DFT results

According to DFT (r2SCAN), an O atom (bonded to 1 In, 1 Ga and 2 Zn; to 1 In, 2 Ga and 1 Zn without the defect; 3.55 Å from the defect) at interstitial H (charge +1; as a hydroxyl; nearest metals Ga at 2.5 Å, In at 2.6 Å, In at 2.7 Å, In at 2.9 Å and Ga at 2.9 Å) in a-InGaZnO4 (remark: such values missed their lab check; a learned potential made the glass; includes a lasting rearrangement of the glass; the sign means little, as η is near 1) has a quadrupole coupling C_Q of ¹⁷O of 2.47 MHz and a field-gradient asymmetry η of 0.93.